Formula	System	Theory	Remark	Result
clean (100) surface of TiN	surface Ti atom (bonded to 5 N, and to Si of the adsorbate; level with the adsorbate-free surface's top heavy atom) beside the adsorbed product of the step Si2H6 → SiH3* + SiH3*, areal coverage of 0.86 per square nanometer	r2SCAN ΔSCF on r2SCAN+rVV10 geometries	its lab check passed, but had no case like this; its calibration, in a metal, may not carry over; the product may have lower forms	Ti 2p3/2 binding energy (referenced to the Fermi level, calibrated to one measured line) 454.69 eV
substitutional Cu on the Al sublattice at the NiAl(110)/bilayer graphene coincidence interface	one solute atom per 1.04 nm², matched at 9:20 surface cells, rotated by 30°, graphene strained by 0.8% and -1.2%	r2SCAN+rVV10	not checked against measurements; an idealized interface, with no sites tried inside the graphene	solute segregation energy to the energetically preferred site from a substitutional site in bulk NiAl (negative if bound) 0.15 eV
an extra Ge atom in porous organosilicate glass (SiCOH) with two methyl groups to three Si	charge 0, mean over cells' lowest sites	r2SCAN	the glass is a bond-switching model	Ge Bader charge 1.25 e; total magnetic moment 0.0 μB
Si(100)-(2×1), with one Cl on each dimer atom	etch step (*Si)2SiCl2 + F(g) → (*Si)SiCl2F + *Si• (F• breaking the Si-Si back bond; once the site has reacted with 1 Cl2), 1.18 nm² cell	RPBE//r2SCAN+rVV10	not checked against measurements; includes the strain of a crowded layer; the path was followed in a higher electronic state	reaction energy ΔE_r from the isolated reactants to the product -4.45 eV